Bi$_3$ScO$_6$ (space group R$\bar{3}$, no. 148), interstitial Zn; r2SCAN, against HSE06's band edges; donor ionization energy ΔE$_D$ from the conduction band edge: 1.07 eV; ionisation energy of the defect's deepest level with respect to the closer band edge: 1.07 eV
orthorhombic bismuth selenide (space group Pnma, no. 62), Cr substitutional on Bi; r2SCAN+rVV10, against HSE06's band edges; donor ionization energy ΔE$_D$ from the conduction band edge: 1.07 eV; acceptor ionization energy ΔE$_A$ from the valence band edge: 1.07 eV; ionisation energy of the defect's deepest level with respect to the closer band edge: 0.46 eV; defect luminescence band maximum: 0.04 eV; classical carrier capture barrier ΔE$_b$: 0.00 eV